Calculated properties

- In4Se3S3 (Cm): DFT (LDA) (remark: doubtful) effective mass of electrons 0.33 m₀
- rhombohedral PbB2HfO6 (R-3): MS-B86bl (remark: doubtful) effective mass of electrons 1.00 m₀
- tetragonal Na2ScGaS4 (I-4): MS-PBEl effective mass of electrons 0.88 m₀
- orthorhombic Li3Ti3Ir3Sn2Si (Imm2): mBEEF (remark: doubtful) effective mass of electrons 0.97 m₀
- monoclinic Sr2Ca2Pb2P2BiSb (Cm): optB88-vdW (remark: doubtful) effective mass of electrons 0.39 m₀
- monoclinic CaMgHfZrN4 (P2/m): DFT-PBEsol (remark: doubtful) effective mass of electrons 0.28 m₀
- tetragonal Al3PAs2 (I-4m2): DFT (r2SCAN) (remark: doubtful) effective mass of electrons 0.32 m₀
- monoclinic LiNb3O8 (C2/c): DFT (r2SCAN) effective mass of electrons 1.53 m₀